Calculated properties

| Crystal | Symmetry | Case | Method | Calculated E<sub>g</sub> [eV] |
|---|---|---|---|---|
| zirconium disulfide | - | 2D sheet, uniaxial ε = -0.75% along the shortest lattice translation | HSE06 | 1.76 |
| Cs<sub>2</sub>SrV<sub>4</sub>O<sub>12</sub> | P4/mmm, tetragonal | uniaxial strain ∥ [001]: -3% | PBEsol | 2.59 |